Computed values

tetragonal cesium zinc fluoride Cs2ZnF5 (space group #123), neutral H_i defect, 32-atom cell, from the pure elements by GGA-PBEsol => E_f -3.18 eV
rhombohedral Te2Se (space group #160), neutral V_Se defect, 48-atom cell, Te-rich by rVV10 => E_f 0.93 eV
hexagonal titanium gallium carbide Ti6Ga2C (space group #189), neutral H_i defect, 27-atom cell, from the pure elements by SOGGA11 (remark: doubtful: it includes the strain energy of another functional's geometry) => E_f -0.44 eV
HfNbN2 (space group Pbcm), neutral Hf-on-Nb antisite, 32-atom cell, from the pure elements by r²SCAN+SOC (remark: doubtful: it includes the strain energy of another functional's geometry) => E_f -1.05 eV
hafnium zirconium titanium telluride Hf2ZrTiTe8, neutral V_Hf defect in a sheet, 36-atom cell, from the pure elements by TM (remark: doubtful: it includes the strain energy of another functional's geometry) => E_f 4.62 eV
tetragonal Ti3Ag2 intermetallic (space group #139), neutral Ti_Ag defect, 25-atom cell, Ag-rich by LDA (remark: doubtful: it includes the strain energy of another functional's geometry) => E_f 0.74 eV
orthorhombic cadmium titanium oxide CdTiO3 (space group #26), neutral V_O defect (site 3 of 4), 40-atom cell, from the pure elements by r²SCAN+D3(BJ)-ATM => E_f 4.91 eV
hexagonal zirconium sulfide Zr2S (space group #194), neutral V_S defect, 24-atom cell, S-rich by PET-OMat-S (machine-learned potential) => E_f 4.06 eV